First-principles data

amorphous Si3N4 with surface densities of 4.3 NH2 and 4.3 NH per nm², reaction [C4H7O2]* + Mo(CO)6 → [C4H7O2]Mo(CO)5* + CO at a full inhibitor layer of butanoic acid (bound by nPrCOOH + NH2* → C4H7O2* + NH3; 4.3 per nm²), surface cell area 1.16 nm² | ωB97M-V//r2SCAN+rVV10 (remark: not checked against measurements; its edge-sharing tetrahedra may be unusually reactive; one patch of a glass that a learned potential made; the slab has a lower form) | ΔE_TS (vs. separated reactants): 0.77 eV | activation energy E_a referenced to the adsorbed state: 1.35 eV | adsorbed-product state energy with respect to the isolated reactants: 0.18 eV | overall reaction energy, separated reactants to separated products: 0.19 eV
wurtzite Zn0.67Mg0.33O with Sn on 4.17% of the cation sites and compensating vacancies on 4.17% of the cation sites, stress-free, one quasi-random Zn28Mg16Sn2O48 cell, single domain | r2SCAN+rVV10 (remark: not checked against measurements; functionals disagree widely) | piezoelectric stress coefficient e33: 2.15 C/m2
gas-phase dissociation CNMe → CN + CH3, parent molecule: methyl isocyanide | PBE0-D3(BJ)//ωB97X-D3(BJ) (remark: not checked against measurements) | ΔE_diss(0 K): 4.37 eV
molybdenite (MoS2) (space group P6_3/mmc), Pt_i center, dopant-favourable growth limit, μ_Pt − μ_Pt(elemental) = -0.09 eV | r2SCAN+rVV10 with HSE06 band edges (remark: a lower state may be missing; not checked against measurements) | E_form at the VBM (q = 0): 1.83 eV | midgap formation energy: 1.83 eV
wurtzite AlN doped with 4.17% Dy on the cation sites, cell and ions relaxed to zero stress, single Al46Dy2N48 SQS cell | r2SCAN+rVV10 | average AIM (Bader) charge of Al: 2.50 e | average AIM (Bader) charge of Dy: 1.87 e | average AIM (Bader) charge of N: -2.47 e
Li–Xe pair (neutral atoms, isolated), lowest potential curve found, separated-atom asymptote set to zero | scalar-relativistic CCSD(T) (remark: not checked against measurements) | interaction energy at a separation of 1.6 Å: 6.477 eV | interaction energy at a separation of 1.8 Å: 3.241 eV | interaction energy at a separation of 2 Å: 1.621 eV | interaction energy at a separation of 2.2 Å: 0.830 eV | interaction energy at a separation of 2.4 Å: 0.450 eV | interaction energy at a separation of 2.6 Å: 0.267 eV
3C-SiC (F-43m) with Ga on 1.56% of the Si sites (7.6×10²⁰ cm⁻³), periodic array of neutral dopants, at the undoped r2SCAN lattice, no spin-orbit coupling | r²SCAN (remark: not checked against measurements) | distance of E_F below the VB edge: 0.091 eV | height of the conduction-band minimum (CBM) above the Fermi energy: 1.760 eV
monoclinic (P21/c) HfO2 with Mg on 6.25% of the cation sites and Ta on 12.5% of the cation sites, stress-free, one quasi-random Hf26Ta4Mg2O64 cell | HSE (remark: not checked against measurements) | minimum pseudocubic lattice parameter: 5.099 Å | b_pc (a_pc ≤ b_pc ≤ c_pc): 5.149 Å | largest pseudocubic lattice parameter: 5.282 Å
CH2N* → HCN* + H* on the Si-terminated CoSi2(111) surface | RPBE//rev-vdW-DF2 (remark: not checked against measurements) | reaction energy with each species adsorbed separately: 0.32 eV
OH-terminated amorphous Al2O3 (7.2 OH nm⁻²), reaction MoCl5 → MoCl4* + Cl* at a full inhibitor layer of acetic acid (bound by AcOH + OH* → C2H3O2* + H2O; 5.4 per nm²), surface cell area 1.11 nm², p = 10 Pa | transition-state theory on HSE06-D3(BJ)//r2SCAN+rVV10 (remark: not checked against measurements; from a constrained structure, not a true saddle; one patch of a glass that a learned potential made; the final products' energy is unknown; the reference layer relaxed to a lower form; the slab has a lower form; with estimated vibrations) | log10 of the net rate per site in s⁻¹ at 250 °C, ignoring competing reactions: -27.2 | log10 of the net rate per site in s⁻¹ at 400 °C, ignoring competing reactions: -21.7 | log10 of the net rate per site in s⁻¹ at 550 °C, ignoring competing reactions: -18.1
YF3 (bulk) (space group Pnma), etch reaction YF3(s) + 2 HNMe2(g) → YF(NMe2)2(g) + 2 HF(g) | rev-vdW-DF2//r2SCAN+rVV10 (remark: only r2SCAN+rVV10 has a lab check's verdict) | overall energy of reaction per atom etched: 6.87 eV
tetragonal Ni2Si2Y (space group I4/mmm), structure optimized with r2SCAN | HSE | ⟨v_F⟩: 7.13 ×10⁵ m/s
a shorted capacitor of wurtzite AlN (0001) between Ti-ended TiN(111) electrodes, 6 cation planes thick, rock-salt TiN strained to fit the film, abrupt single-domain model, at the interface that the polarization points away from | r2SCAN+rVV10 (remark: not checked against measurements) | interfacial N–Ti contact density (N in the film, Ti in the electrode): 12.0 per nm² | shortest distance from a film nitrogen atom to an electrode titanium atom: 2.03 Å | mean separation of film N and electrode Ti atoms in contact across the interface: 2.03 Å | interfacial Al–Ti contact density (Al in the film, Ti in the electrode): 36.0 per nm² | shortest distance from a film aluminum atom to an electrode titanium atom: 3.17 Å | mean separation of film Al and electrode Ti atoms in contact across the interface: 3.17 Å
nitrogen incorporated in place of oxygen in the amorphous InGaZnO4 network, O site with Ga–O = 1.89 Å, Zn–O = 2.02 Å and In–O = 2.18 Å before defect formation | DD-PBE0 (remark: a learned potential made the glass; not checked against measurements, and a related check on crystals missed; one site in one model) | energy of the oxygen vacancy filling reaction with half a molecule of N2 (defect charge 0 unfilled and -1 filled, Fermi level at the conduction band minimum, negative if favoured): -0.99 eV | energy of the oxygen vacancy filling reaction with half a molecule of N2 (defect charge +2 unfilled and -1 filled, Fermi level at the conduction band minimum, negative if favoured): -1.56 eV
CH3CH2CH2CH* → CH3CH2CH2C* + H* on the Al-terminated Al3Ti(110) surface | harmonic transition-state theory on rev-vdW-DF2 (remark: this method missed its lab check on barriers) | log10 of the rate constant of the forward reaction in s⁻¹ at 200 °C: 9.1 | log10 of the rate constant of the forward reaction in s⁻¹ at 300 °C: 9.8 | log10 of the rate constant of the forward reaction in s⁻¹ at 400 °C: 10.3 | log10 of the reverse rate constant in s⁻¹ at 300 °C, per site at unit coverages: 10.6
bare TiN(100), ordered monolayer of the carboxylic acid C5H10O2 (R-COOH → RCOO* + ½ H2, R = butyl), 4.48 molecules per nm², 2 per cell | rev-vdW-DF2 (remark: this kind of calculation missed its lab check; such tilts were far too large) | tail tilt ⟨θ⟩ from the surface normal: 44 deg
orthorhombic AgSr (space group Pnma), r2SCAN-relaxed structure, b < c < a | r2SCAN+SOC | a-axis ρ₀λ figure of merit in the constant-mean-free-path approximation: 20.7 ×10⁻¹⁶ Ω m² | product of bulk resistivity and electron mean free path for current along b, with constant mean free path: 18.0 ×10⁻¹⁶ Ω m² | product of bulk resistivity and electron mean free path for current along c, with constant mean free path: 31.7 ×10⁻¹⁶ Ω m² | resistivity × mean free path (constant MFP, based on direction-averaged conductivity): 22.1 ×10⁻¹⁶ Ω m²
gaseous MnI(CO)2, name: dicarbonyliodomanganese | binary-encounter-Bethe (BEB) theory on Hartree-Fock orbitals with an ωB97M-V threshold (remark: not checked against measurements; Hartree-Fock's electronic state may differ from DFT's) | peak total electron-impact ionisation cross-section: 13.1 Å² | peak position of the electron-impact ionization cross section: 72 eV
the intermediate in the aqueous cleavage of the Si-O bond of Si(CH3)2(OH)-OH (a cluster model of a low-k organosilicate) by HF, 3 further explicit waters, etchant at 1 mol/L, associative path; at this point: adduct | B3LYP-D4/C-PCM | Si–O_LG distance (LG: leaving group): 1.734 Å | interatomic distance between Si and F in the new bond: 1.787 Å | ∠(new ligand–central atom–leaving group): 85 deg
cubic W (space group Im-3m), randomly distributed Si_W substitutional defects, c = 12.0/100 per lattice site | r2SCAN on PBEsol geometries | density of states at the Fermi level: 0.41 states/(eV atom)
short-circuited Rh(001)/wurtzite AlN(0001)/Rh(001) capacitor, 8-cation-plane slab, fcc Rh epitaxially strained to the slab, atomically abrupt contacts, no domain walls | r2SCAN+rVV10 (remark: this method missed its lab check; includes any change in the interface's bonding) | Δφ_Bn on switching P from pointing toward the electrode to pointing away from it: 0.06 eV | Φ_n(P away from electrode) − Φ_n(P toward electrode), scaled to a thick film: 0.06 eV | eff. screening length: 0.002 Å
amorphous SiO_x (x = 1.5) in a supercell of composition Si44O66, reaction Si-Si + HF → Si-F + H-Si of one molecule with one Si-Si bond, at one 2.37 Å bond picked for a low product, with the attacked Si bonded to 3 O and 1 Si, and the leaving Si to 2 O and 2 Si at angles of 99°, 109° and 117° to the bond | r2SCAN on r2SCAN+rVV10 geometries (remark: barely checked against measurements; the glass is a bond-switching model; other bonds change too; probably about 0.2 eV too low, to judge by coupled cluster on molecules) | relative TS energy ΔE_TS (w.r.t. the gas-phase reactant and guest-free glass): 1.54 eV | reaction barrier measured from the molecule's most stable state beside the bond: 1.72 eV
second transition state in the aqueous cleavage of the Si-H bond of SiH2(GeH3)-H (a cluster model of SiGe) by OH⁻, 3 further explicit waters, etchant at 1 mol/L, associative path; at this point: Si-H breaks | ωB97M-V/SMD//B3LYP-D4 | Wiberg bond index of the Si–H bond to the leaving group: 0.18 | charge of the central Si in Knizia's intrinsic atomic orbital scheme: 0.83 e | charge of the departing H atom in the intrinsic atomic orbital basis: -0.47 e
organosilicate glass (SiCOH) with one methyl group to three Si (modelled as Si30C10O55H30), one CO2 molecule, at one cell's bottleneck, centred 1.24 Å from the nearest atom of the undisturbed glass, closest contact C to H 2.37 Å, at the transition state | r2SCAN+rVV10 (remark: the glass is a bond-switching model; one of the path's saddles is unconfirmed, so the barrier may be too low) | highest harmonic eigenfrequency of the guest with the glass immobilised: 2410 1/cm | 2nd largest harmonic wavenumber of the guest species with the host immobilized: 1350 1/cm | 3rd highest harmonic vibrational wavenumber of the guest in the rigid glass: 640 1/cm | 4th highest harmonic normal-mode frequency of the gas species with the glass network fixed: 630 1/cm | 5th highest harmonic normal-mode frequency of the gas species with the glass network fixed: 190 1/cm | 6th highest harmonic normal-mode frequency of the gas species with the glass network fixed: 140 1/cm